r2SCAN+rVV10 with HSE06 band edges run on hexagonal ZrTe(10-10) on cubic MgO(100) (remark: this method failed a lab check: a barrier's change between two metals on one substrate) finished: electron barrier = 4.62 eV, hole barrier = 2.07 eV
r2SCAN+rVV10 with HSE06 band edges run on cubic HoRh(100) on orthorhombic SrBi2Ta2O9(100) (remark: this method failed a lab check: a barrier's change between two metals on one substrate; 4f levels left out) finished: electron barrier = 0.16 eV, hole barrier = 3.57 eV
r2SCAN+rVV10 run on orthorhombic Ca2SiO4(100)/rhombohedral NaErS2(0001) finished: work of separation = 1.22 J/m², shortest distance across = 2.25 Å, interface dipole = 0.66 eV
r2SCAN+rVV10 run on orthorhombic YGe3(001)/monoclinic SrAl4O7(110) finished: shortest distance across = 1.88 Å, interface dipole = 1.14 eV